[LDA] Sr2CdAl7 (P-4m2): density of states within about 0.2 eV of the Fermi level = 0.224 states/eV per atom
[r2SCAN] La2TaN3O (Immm) (remark: doubtful): hole mass (harmonic mean over directions) = 0.403 m_e
[HSE06] Hf5Se4 (I4/m), on the lattice of Hf5Te4: calculated band gap = 0.00 eV
[MACE-MPA-0 (machine-learned potential)] Ag5CuO2Te (P4/mmm): bulk modulus = 58 GPa
[r2SCAN] ZnGa5 (Cmmm): lattice constant a = 3.968 Å, lattice constant b = 13.11 Å, lattice constant c = 3.972 Å, density = 6.655 g/cm³, mean distance to the nearest neighbour = 2.807 Å
[r2SCAN+D3(BJ)] C14H4Se12 (P-1): energy of formation = 0.46 eV per atom
[r2SCAN] HgAlSbSe (R3m): elastic constant C44 = 21.30 GPa, Poisson's ratio (Hill average) = 0.300, longitudinal speed of sound in a polycrystal = 3.675 km/s, transverse speed of sound in a polycrystal = 1.966 km/s, elastic Debye temperature = 211.7 K
[PBEsol] Cd2MgWO6 (P21/c): energy of formation = -1.92 eV per atom
[PBEsol] MgCdZn5O7 (R3m): calculated band gap = 0.42 eV
[mBEEF] SnMoS2Se2 (C2/m) (remark: doubtful: it includes the strain energy of another functional's geometry): energy of formation = -0.28 eV per atom
[PET-OMAD-S (machine-learned potential)] MgPd5Al4 (P4/mmm), -1% biaxial strain in the (100) plane: energy relative to the unstrained cell = 0.881 meV/atom, mean in-plane stress, positive in tension = -1.026 GPa
[r2SCAN+rVV10] HfNbVTe6 (P3m1): energy of formation = -0.62 eV per atom